{"formula": "cubic strontium hafnate", "case": "at 4 GPa", "xc": "PBEsol", "CBM effective mass [mₑ]": 0.46}
{"formula": "barium hexafluorostannate", "sg": "R-3", "case": "-0.75% equibiaxial strain in (0001)", "xc": "PBE", "CBM effective mass [mₑ]": 0.64}
{"formula": "BiNbLi2O6", "sg": "R3", "case": "-1% equibiaxial strain in (0001)", "xc": "PBE", "CBM effective mass [mₑ]": 0.65}
{"formula": "HfSnSi2O8", "sg": "I-4m2", "xc": "PBEsol", "CBM effective mass [mₑ]": 0.41}
{"formula": "Nb2YLaO8", "sg": "I-4", "xc": "PBE", "remark": "doubtful", "CBM effective mass [mₑ]": 3.37}
{"formula": "TaLi2PO6", "sg": "R3", "xc": "PW91", "CBM effective mass [mₑ]": 1.23}
{"formula": "ruthenium tetroxide", "sg": "C2/c", "case": "at 6 GPa", "xc": "LDA", "CBM effective mass [mₑ]": 1.66}
{"formula": "WMoTe4", "sg": "P-6m2", "xc": "GLLB-SC", "CBM effective mass [mₑ]": 0.48}
{"formula": "In4TeSeS2", "case": "2D sheet, -2% in-plane uniaxial strain perpendicular to the shortest lattice vector", "xc": "GLLB-SC", "CBM effective mass [mₑ]": 0.25}
{"formula": "RbKPb2I6", "sg": "P4/mmm", "xc": "PBE", "CBM effective mass [mₑ]": 0.15}
{"formula": "SnGeSiN4", "sg": "Pm", "case": "-2.4% equibiaxial strain in (100)", "xc": "PBE", "CBM effective mass [mₑ]": 0.32}
{"formula": "Cu3K3As2", "sg": "R-3m", "case": "+1.5% equibiaxial strain in (0001)", "xc": "r2SCAN", "CBM effective mass [mₑ]": 0.43}
{"formula": "ReSrH9", "sg": "P63/mmc", "xc": "PBE", "CBM effective mass [mₑ]": 1.43}
{"formula": "ThGeO4", "sg": "I41/a", "case": "-1.5% biaxial strain in the (001) plane", "xc": "r2SCAN", "CBM effective mass [mₑ]": 0.69}
{"formula": "ZrHfSiGeTe8", "case": "2D sheet, uniaxially strained by +2% along a shortest lattice vector, transverse dimensions unchanged", "xc": "r2SCAN", "CBM effective mass [mₑ]": 0.30}
{"formula": "elpasolite Cs2LiYCl6", "sg": "Fm-3m", "case": "-1% uniaxial strain along [110]", "xc": "optB88-vdW", "CBM effective mass [mₑ]": 1.43}